Simulation summary

Calculations on a ferroelectric o-phase (Pca21) Hf0.5Zr0.5O2 (111) layer between two grounded Ru (0001) contacts (6 cation planes thick, ordered alloy, hcp Ru strained to fit the film, abrupt single-domain model, polarization counted from cubic fluorite, with Al in place of the metal of the electrode's first plane at its top interface, polarized toward the top interface, at the interface that the polarization points away from) with r2SCAN+rVV10 (remark: not checked against measurements) yield a N_contacts/A for Hf(film)–Ru(electrode) of 15.5 per nm², a shortest contact distance between film Hf and electrode Ru atoms of 2.98 Å and a mean contact distance between the film's hafnium and the electrode's ruthenium atoms of 3.42 Å.